{"formula": "Cl-decorated N vacancy close to the interface of Si3N4 on Si(001)", "case": "0.1 Å deep in Si, measured from interface 1", "xc": "DFT-HSE06", "remark": "one site in one model; one charge is only metastable; the defect moves or rebonds away from this site; includes a wider rearrangement of the stack; this method missed its lab check", "thermodynamic transition level ε(+1/0) relative to the Si valence band maximum [eV]": -0.02, "thermodynamic transition level ε(0/-1) relative to the Si valence band maximum [eV]": 2.10, "thermodynamic transition level ε(0/-2) relative to the Si valence band maximum [eV]": 1.80}
{"formula": "oxygen vacancy (V_O) in amorphous indium silicon zinc oxide with In:Si:Zn = 3:1:2", "case": "Fermi level at the conduction band edge, relative to ½O2", "xc": "HSE06 (relaxed in HSE06)", "remark": "a learned potential made the glass; not checked against measurements", "σ of the defect formation energy E^f over all sampled sites for q = +2 [eV]": 0.63}
{"formula": "the reaction CH3C(CH)(CH3)NH2* → CH3C(C)(CH3)NH2* + H* on W(110)", "xc": "r2SCAN+rVV10//rev-vdW-DF2", "remark": "the same calculation in rev-vdW-DF2 missed its lab check", "activation barrier relative to the adsorbed reactant [eV]": 0.24}
{"formula": "SiO2(101) surface (α-cristobalite) bearing 4.9 OH/nm² as single silanols", "case": "reaction O-V(NMe2)3* → O-VH(NMe2)2* + MeN=CH2 (β-hydride elimination; following O-H* + V(NMe2)4 → O-V(NMe2)3* + HNMe2; the grafted V is bonded to one O of the surface), cell cross-section 1.63 nm² parallel to the surface", "xc": "ωB97M-V//r2SCAN+rVV10", "remark": "not checked against measurements; the initial surface has a lower form; the reference surface isn't in its lowest form", "reaction energy to the separated products [eV]": 2.04, "best-site reaction energy, products separated [eV]": 2.03, "ΔEr to the adsorbed product state, prior to desorption [eV]": 1.19}
{"formula": "interstitial Sc impurity in hydrogenated silicon nitride dielectric (amorphous SiN:H, [H] = 20 at.%)", "case": "q = +3 e, Fermi level in mid-gap, arithmetic mean over the global-minimum sites of the cells", "xc": "DD-PBE0 on r2SCAN geometries", "remark": "not checked against measurements; the glass is a bond-switching model", "solution energy referenced to the isolated Sc atom [eV]": -3.20}
{"formula": "amorphous In-Zn-O with In:Zn = 1:5", "case": "Zn atom (bonded to 4 O; 3.82 Å from the defect) at interstitial H (charge -1; as a hydroxyl; nearest metals Zn at 2.2 Å, Zn at 2.3 Å, Zn at 2.4 Å, Zn at 2.4 Å and Zn at 2.5 Å)", "xc": "DFT-r2SCAN", "remark": "such values missed their lab check; a learned potential made the glass; metals trap two of the electrons, and in HSE06 such forms are almost never as stable as charge +1; includes a lasting rearrangement of the glass", "QCC C_Q for Zn-67 [MHz]": 23.0, "asymmetry parameter of the nuclear quadrupole interaction": 0.22}
{"formula": "beta-Ga2O3", "sg": "C2/m", "case": "substitutional Mg impurity at the Ga site neighboring a substitutional Al impurity at the Ga site (Mg_Ga–Al_Ga), charge +1, spin 1, on the Ga site with 6 O at a mean 2.00 Å and the Ga site with 6 O at a mean 2.00 Å, about C1 symmetry, nucleus: Ga with 4 O at 1.81 to 1.92 Å, 1.92 Å from the atom with the most spin", "xc": "r2SCAN on HSE06 geometries", "remark": "the isotropic part lacks core polarization; in a test radical the isotropic part was over 25% off the all-electron value", "A_iso(⁶⁹Ga) [MHz]": -40.0, "dipolar hyperfine coupling T(⁶⁹Ga) (A∥ = A_iso + 2T) [MHz]": 0.98}
{"formula": "elementary step Ru(acac)3* → Ru(CH3C(O)CHC(CH2)O)(acac)2* + H* on Ru(0001) with 23.9 B nm⁻² preadsorbed", "case": "1.59 nm² cell, acac: acetylacetonate", "xc": "RPBE//rev-vdW-DF2", "remark": "the surface itself rearranges; the layer rearranges into a lower form than its reference; the search may have missed a lower arrangement of the layer", "transition-state energy referenced to the vapor-phase reactant [eV]": 2.07, "difference in gas-referenced transition-state energy between the covered and clean surfaces (covered − clean) [eV]": 0.77}
{"formula": "threefold-coordinated Si atom with one dangling bond and three O neighbours, near the interface between SiO2 and Si(110)", "case": "4.3 Å into the amorphous SiO2 from interface 2, total charge 0, reaction: Si• + H2O → Si-OH + H", "xc": "HISS", "remark": "one path at one site in one model; an end point may not be fully relaxed; the path dips below its start; not checked against measurements", "reaction energy [eV]": -0.55}
{"formula": "4H-SiC", "sg": "P63mc", "case": "Ru on C's site, 4H polytype, quasi-cubic (k) C site, neutral", "xc": "DFT-HSE06", "remark": "from a small supercell, whose images affect the defect strongly; rough, as it relaxed to another structure than r2SCAN's; that move may be an artifact of one k-point", "Ru self-force constant along the softest principal axis [eV/Å²]": 23.7, "intermediate principal value of the onsite force-constant tensor Φii of the ruthenium atom [eV/Å²]": 23.7, "on-site force constant of Ru along the stiffest direction [eV/Å²]": 31.1}
{"formula": "monoclinic HfO2", "case": "substitutional Ta impurity at the Hf site neighboring a substitutional In impurity at the Hf site (Ta_Hf–In_Hf), charge +1, spin 1/2, about C1 symmetry, nucleus: Ta with 7 O at 1.93 to 2.25 Å, part of the defect, 3.71 Å from the atom with the most spin", "xc": "PBEsol on HSE06 geometries", "remark": "transition-metal guests' couplings missed their lab check; the PAW potential made test molecules' isotropic parts too large; the isotropic part lacks core polarization", "¹⁸¹Ta isotropic hyperfine constant a [MHz]": -6.42}
{"formula": "vacancy on the Si site near the interface of the HfO2/SiO2 layers on Si(001)", "case": "SiO2/Si(001) interface 1 at the upper face of the Si, 7.2 Å deep in Si, site with Si coordination number 4", "xc": "DFT-HSE06", "remark": "one site in one model; the defect moves or rebonds away from this site; this method missed its lab check; includes rebonding", "vertical trap level ET − EV(Si) for charge -1 → -2 [eV]": 1.15, "reorganisation energy released in charge state -2 after vertical charge transition from -1 [eV]": 0.20, "vertical trap level ET − EV(Si) for charge -2 → -1 [eV]": 0.68, "reorganisation energy released in charge state -1 after vertical charge transition from -2 [eV]": 0.27, "configuration-coordinate difference ΔQ between the -1 and -2 charge states [amu^½ Å]": 3.9}
{"formula": "amorphous mixed oxide of indium, gallium and zinc in the atomic proportions 5:1:6", "case": "O atom (of a hydroxyl; neighbours Zn at 2.01 Å (which has 4 O), Zn at 2.08 Å (4 O), Zn at 2.14 Å (5 O); H at 0.974 Å; 0.97 Å from the defect) at interstitial H (charge +1; as a hydroxyl; nearest metals Zn at 2.5 Å, Zn at 2.5 Å, Zn at 2.5 Å, Zn at 2.6 Å and Zn at 2.8 Å), 1 eV broadening, energies calibrated against the measured ZnO peak", "xc": "r2SCAN with a full core hole", "remark": "such values missed their lab check; a learned potential made the glass; includes a lasting rearrangement of the glass", "leading-edge position of the O K-edge XAS at σ_abs = 0.25 Mb [eV]": 533.92, "O K-edge XAS centroid (528–548 eV) [eV]": 539.04, "energy of the sole O K-edge XANES peak [eV]": 537.0}
{"formula": "CH4 adsorbate on Al/Cu-terminated η2-CuAl(001) slab (axes b < c < a)", "xc": "r2SCAN+rVV10//rev-vdW-DF2", "remark": "the same calculation in rev-vdW-DF2 missed its lab check", "binding energy to the surface (negative if bound) [eV]": -0.14}
{"formula": "α-Al2O3", "sg": "R-3c", "case": "La on Al's site next to La on Al's site, charge -1, spin 1/2, about C1 symmetry, nucleus: O with 3 Al at 1.79 to 1.98 Å and 1 La at 2.20 Å, 2.2 Å from the atom with the most spin", "xc": "r2SCAN on HSE06 geometries", "remark": "in a test radical the isotropic part was over 25% off the all-electron value", "¹⁷O isotropic hyperfine coupling constant [MHz]": -44.2, "¹⁷O dipolar hyperfine coupling T (A∥ = a_iso + 2T) [MHz]": -5.65}
{"formula": "bare GaN(10-10) surface", "case": "ordered monolayer of the phosphonic acid C6H2F5O3P (R-PO(OH)2 → RPO3H* + H*, R = pentafluorophenyl, H* on a surface anion), 3.04 molecules per square nanometre, with 1 in the computational cell", "xc": "rev-vdW-DF2", "remark": "protons moved, so the layer isn't quite the equation's product", "average number of bonds between adsorbate and surface, Nb [per molecule]": 2, "mean bond length between adsorbate O and surface Ga [Å]": 1.85}
{"formula": "a shorted capacitor of wurtzite ZnO (0001) between C-ended TiC(111) electrodes", "case": "8 cation planes thick, rock-salt TiC strained to fit the film, abrupt single-domain model", "xc": "RPBE on r2SCAN+rVV10 geometries", "remark": "the same calculation in r2SCAN+rVV10 missed its lab check; the electrode is strained by up to 5.7%; an electrode reconstructed; sensitive to the k-mesh; a band edge is near the Fermi level in r2SCAN+rVV10, so carriers may spill into the film; includes any change in the interface's bonding", "n-type Schottky barrier for P away from the electrode relative to P toward it [eV]": -0.82}
{"formula": "solid Os(C5Me5)H5", "case": "molecular solid, SG P21212, 4 f.u./primitive cell", "xc": "r2SCAN+rVV10//rev-vdW-DF2", "remark": "the same calculation in rev-vdW-DF2 missed its lab check on differences between like compounds", "electronic sublimation energy (no vibrational corrections) [kJ mol⁻¹]": 96.3, "Δ_subH at 298 K [kJ mol⁻¹]": 90.7}
{"formula": "interstitial H near the interface of HfO2 on Ge(001)", "case": "2.3 Å into the Ge from interface 2, the lower (001) face of Ge against HfO2, bonded to 2 Ge at charge +1, bonded to 1 Ge at charge -1", "xc": "DFT-HSE06", "remark": "one site in one model; its depth differs with its charge; this method missed its lab check", "U_eff = E(q+1) + E(q−1) − 2E(q) at q = 0 [eV]": -1.36}
{"formula": "antiferrodistortive TiSrO3", "case": "substitutional Rh impurity at the Ti site (Rh_Ti), spin-polarized, total moment 2 μB at charge state +1 and 1 μB at charge state 0", "xc": "DD-r2SCAN", "remark": "depends on the cell's size; may include a distortion of the host itself; such values missed their lab check", "E_rel (q = +1, from the q = 0 geometry) [eV]": 0.84, "Huang-Rhys parameter for charge state +1, from the relaxed geometry of charge state 0": 16, "effective phonon energy ħΩ in charge state +1, along the +1/0 configuration coordinate [meV]": 40, "E_rel (q = 0, from the q = +1 geometry) [eV]": 0.89, "Huang-Rhys parameter for charge state 0, from the relaxed geometry of charge state +1": 17, "effective phonon energy ħΩ in charge state 0, along the +1/0 configuration coordinate [meV]": 42}
{"formula": "amorphous mixed oxide of indium, gallium and zinc in the atomic proportions 1:3:6", "case": "O atom (of a hydroxyl; neighbours Ga at 1.92 Å (which has 4 O), Zn at 2.05 Å (4 O), Zn at 2.16 Å (4 O); H at 1.005 Å; 1.01 Å from the defect) at an O vacancy holding two H (charge +2; as one H on metal and a hydroxyl; the missing O was bonded to 4 Zn; nearest metals Zn at 1.8 Å, Zn at 2.1 Å, Zn at 2.7 Å, Zn at 2.9 Å and Ga at 3.5 Å)", "xc": "DFT-r2SCAN", "remark": "not checked against measurements; a learned potential made the glass; without the cell's charged background, about 0.2 eV higher per unit of positive charge; with the core hole its sign may differ", "initial-state O 1s binding energy relative to the average for oxygen in the defect-free film [eV]": 1.46, "change in the atom's initial-state O 1s binding energy on introducing the defect [eV]": 1.92}
{"formula": "RhSi", "sg": "Pnma", "case": "substitutional Mg impurity at the Rh site (Mg_Rh)", "xc": "DFT-r2SCAN", "remark": "not checked against measurements", "solution energy of Mg relative to bulk Mg and bulk Rh [eV]": 2.07}
{"formula": "rutile GeO2", "case": "substitutional Si impurity at the Ge site neighboring a substitutional As impurity at the Ge site (Si_Ge–As_Ge), charge 0, spin 1/2, about C2v symmetry, nucleus: Ge with 6 O at 1.86 to 1.91 Å, 3.48 Å from the atom with the most spin, mean of 2 alike", "xc": "DD-PBE0 on HSE06 geometries", "remark": "this charge is never the stable one; the isotropic part lacks core polarization", "isotropic ⁷³Ge hyperfine constant [MHz]": -17.0, "b(⁷³Ge) (hyperfine tensor with A∥ = a + 2b) [MHz]": -0.28}
{"formula": "clean Ge(100)-p(2×2) surface with asymmetric dimers", "case": "surface Ge atom (bonded to 3 Ge, and to N of the adsorbate; 0.5 Å below the adsorbate-free surface's top heavy atom; one of 2 alike) beside intact adsorbed ZrCp(NMe2)3, θ = 0.78 nm⁻²", "xc": "r2SCAN on r2SCAN+rVV10 geometries", "ground-state Bader charge of Ge [e]": 0.27, "Bader charge on Ge in the core-hole state, including the charge of the hole [e]": 0.06, "spread of the Ge 3d5/2 initial-state shifts across like atoms (highest minus lowest) [eV]": 0.10}